DFT results

harmonic transition-state theory on optB88-vdW//rev-vdW-DF2 predicts that the reaction Ti(CH3CH(CH3)O)4* + H* → Ti(CH3CH(CH3)O)3* + CH3CH(CH3)OH* on Si-terminated C54-TiSi2(111) (remark: the same calculation in rev-vdW-DF2 missed its lab check on barriers; the saddle is only one stage's, and another may be higher; DFT didn't follow the whole path) has a log10 of the forward rate constant in site⁻¹ s⁻¹ at 200 °C and unit coverages of -5.8, a log10 of the forward rate constant in site⁻¹ s⁻¹ at 300 °C and unit coverages of -2.5 and a log10 of the forward rate constant in site⁻¹ s⁻¹ at 400 °C and unit coverages of -0.1.
r2SCAN+rVV10 predicts that the band of the O-H stretch of OH bonded to Hf (the 3rd highest in wavenumber of 3 such; one mode per cell) at the reacting site after the step O-Hf(C5H5)(OH)2* + H2O → O-Hf(OH)3* + CpH (earlier: HfCp(NMe2)3 binds at O-H and loses NMe2 as HNMe2, then H2O replaces the grafted group's NMe2 with OH, releasing HNMe2 (twice)) on hydroxylated α-cristobalite SiO2(101) (single silanols, 4.9 OH/nm²) (supercell cross-section 1.6 nm²) (remark: such values missed their lab check in r2SCAN+rVV10; the product may have lower forms) has a harmonic vibrational frequency of 3814 cm⁻¹, an anharmonicity-corrected wavenumber (Morse model) of 3629 cm⁻¹ and a harmonic band position after H → D exchange of 2776 cm⁻¹.
r2SCAN on HSE06 geometries predicts that Zn_C in cubic diamond (carbon) (charge -1, spin 1/2, about C3v symmetry, nucleus: C with 4 C at 1.53 to 1.55 Å, 5.28 Å from the atom with the most spin, mean of 3 alike) has a N↑ − N↓ in the atom's Voronoi cell of 0.009 electrons.
HSE06 hybrid DFT predicts that Hf on La's site next to Hf on La's site in hexagonal La2O3 (space group P-3m1) (in its lowest form at each charge) (remark: depends on the cell's size; its two charges lie on unlike sites or axes; not checked against measurements) has an ε(+2/0) − E_VBM at ΔV/V = -1.5% (hydrostatic) of 4.615 eV, an ε(+2/0) − E_VBM at ΔV/V = +1.5% (hydrostatic) of 4.606 eV, a thermodynamic transition level ε(+2/0) relative to the valence band maximum under -2% biaxial strain in the (001) plane of 4.645 eV, a thermodynamic transition level ε(+2/0) relative to the valence band maximum under +2% biaxial strain in the (001) plane of 4.486 eV, a defect level E(+2/0) − Ev in the most stable orientation, uniaxially stressed along [100] to -1% strain of 4.574 eV and a defect level E(+2/0) − Ev in the most stable orientation, uniaxially stressed along [100] to +1% strain of 4.560 eV.